PBE run on Cd4HgSSe4 [R3m], pressurized to 2 GPa finished: V/N = 27.7 Å^3/atom
PBEsol run on CsNbSe3 [Pm-3m] finished: V/N = 26.5 Å^3/atom